Computed values

r2SCAN gives low-density amorphous InGaZnO$_4$ (5.24 g/cm³) with one O atom replaced by F (at an O position whose bonds measured 1.99 and 2.00 Å to Zn and 2.05 and 2.16 Å to In before the defect was created) (remark: a learned potential made the glass; not checked against measurements; one site in one model; includes a lasting rearrangement of the glass) a Fermi level, counted upwards from the conduction band minimum, at which the ion takes two electrons and parts into a neutral O vacancy and a distant ion (charge +1) of 0.89 eV.